| Crystal | Case | Theory | Remark | Result |
|---|---|---|---|---|
| AlAs (aluminum arsenide) | defect pair of an oxygen-on-arsenic substitution and the hydrogen interstitial, defect charge +2, Cs point symmetry | PBEsol at r²SCAN's lattice | - | length of the O–H bond at the defect center in a supercell of 64 lattice sites with single-k-point sampling 0.995 Å |
| OH-terminated m-ZrO₂(-111) (4.5 bridging OH nm⁻²) | surface O atom (bonded to H and Zr, and to Si of the adsorbate; 0.9 Å above the adsorbate-free surface's top heavy atom) beside intact adsorbed SiCl4, coverage 0.75 × 10¹⁴ cm⁻² | r²SCAN+rVV10 | partly dissociated, with a bond stretched by over 18%; a bond of the surface opens | d_O-H 0.96 Å; d_O-Zr 2.21 Å; substrate–adsorbate bond distance d(O–Si) 1.75 Å |
| α-cristobalite SiO2(101) with 4.9 single silanols per nm² | O atom (in C9H17N2O3Zr; bonded to H and O; donating an H bond to O) of the adsorbed product of the step O-Zr(C5H5)(NMe2)2* + O3 → O-Zr(C5H5)(NMe2)(NMeCH2-OOOH)* (earlier: ZrCp(NMe2)3 binds at O-H and loses NMe2 as HNMe2), coverage 0.61 per nm² | r²SCAN+rVV10 | the product may have lower forms | d_O-H 0.99 Å; bond length d(O-O) 1.43 Å; length of the hydrogen bond donated to oxygen, measured between H and the acceptor 1.75 Å; height z (z = 0 at the top heavy atom of the adsorbate-free surface) 2.0 Å |
| α-Al₂O₃(1-102) after hydroxylation, with 4.1 OH/nm² in terminal and 4.1 OH/nm² in bridging positions | O atom (bonded to H and C, and to Al of the surface; accepting an H bond from O, donating an H bond to O) of intact adsorbed EtOH, coverage 0.82 × 10¹⁴ cm⁻² | r²SCAN+rVV10 | - | d_O-H 1.02 Å; d_O-C 1.46 Å; O(adsorbate)-Al(surface) bond distance 1.93 Å; H···acceptor distance of the hydrogen bond accepted from O 2.25 Å; length of the hydrogen bond donated to oxygen, measured between H and the acceptor 1.55 Å; height z (z = 0 at the top heavy atom of the adsorbate-free surface) 0.2 Å |
| hydroxylated monoclinic HfO₂(-111) surface (2.3 terminal OH/nm², 2.3 bridging OH/nm²) | surface O atom (bonded to H and Hf, and to In of the adsorbate; 0.1 Å above the adsorbate-free surface's top heavy atom) beside the adsorbed product of the step O-H* + InMe3 → O-InMe2* + CH4, coverage 0.76 × 10¹⁴ cm⁻² | r²SCAN+rVV10 | the product may have lower forms | d_O-H 0.97 Å; d_O-Hf 2.12 Å; substrate–adsorbate bond distance d(O–In) 2.20 Å |
| fluorinated anatase TiO₂ (101) with 5.2 terminal F per nm² plus 5.2 bridging F per nm² | O atom (bonded to H and C, and to Ti of the surface; donating an H bond to F) of intact adsorbed MeOH, coverage 0.86 × 10¹⁴ cm⁻² | r²SCAN+rVV10 | - | d_O-H 0.98 Å; d_O-C 1.44 Å; O(adsorbate)-Ti(surface) bond distance 2.18 Å; length of the hydrogen bond donated to fluorine, measured between H and the acceptor 1.76 Å; height z (z = 0 at the top heavy atom of the adsorbate-free surface) 0.1 Å |
| AlN(0001) with 75% OH and 25% H₂O on the top-layer Al sites | surface O atom (bonded to 2 H and Al; donating an H bond to Cl, donating an H bond to O; level with the adsorbate-free surface's top heavy atom) beside intact adsorbed AlCl3, coverage 1.00 × 10¹⁴ cm⁻² | r²SCAN+rVV10 | the slab has an unscreened polarization field; the surface is metastable, as it has a lower form; a bond of the surface opens | d_O-H 1.02 Å; d_O-Al 1.81 Å; length of the hydrogen bond donated to chlorine, measured between H and the acceptor 1.89 Å; length of the hydrogen bond donated to oxygen, measured between H and the acceptor 1.58 Å |
| bare Si(111), with adatoms and rest atoms (2×2) | O atom (bonded to H and C; donating an H bond to O) of intact adsorbed acetylacetone (enol), coverage 0.65 per nm² | r²SCAN+rVV10 | the real surface's full reconstruction is left out; at best metastable, as a reacted form is lower | d_O-H 0.97 Å; d_O-C 1.42 Å; length of the hydrogen bond donated to oxygen, measured between H and the acceptor 1.95 Å; height z (z = 0 at the top heavy atom of the adsorbate-free surface) 1.3 Å |